{"formula": "Mo2CuC", "sg": "P63/mmc", "xc": "PBEsol", "lowest optical phonon frequency at Γ (imaginary shown as negative) [cm⁻¹]": 62.14}
{"formula": "monoclinic Ge3S4Se2", "sg": "No. 12", "xc": "rVV10", "lowest optical phonon frequency at Γ (imaginary shown as negative) [cm⁻¹]": 54.46}
{"formula": "SnH4", "sg": "C2/c", "case": "at 2 GPa", "xc": "rVV10", "lowest optical phonon frequency at Γ (imaginary shown as negative) [cm⁻¹]": 40.93}
{"formula": "Mg2Hg4Se5Te", "sg": "P3m1", "case": "on the lattice of Mg2Cd4Se5Te", "xc": "PBEsol", "lowest optical phonon frequency at Γ (imaginary shown as negative) [cm⁻¹]": 14.52}